DFT results

[hybrid DFT (HSE06)] Ba3Pb5Si4O16 in Pm (remark: doubtful: it includes the strain energy of another functional's geometry): energy of mixing ΔE_mix (reference states: Ba2SiO4 and Pb2SiO4, both in space group Pnma) = -19.39 meV per atom